DFT results

| compound | symmetry | system | theory | true stress in tension at 15% strain [GPa] | true stress in tension at 16.2% strain [GPa] | true stress in tension at 16.9% strain [GPa] |
|---|---|---|---|---|---|---|
| hexagonal trigermanium tetranitride | P6_3/m | isostructural with β-Si3N4, [2-1-10] tensile strain under uniaxial stress conditions | PBEsol | 31.4 | 33.2 | 33.5 |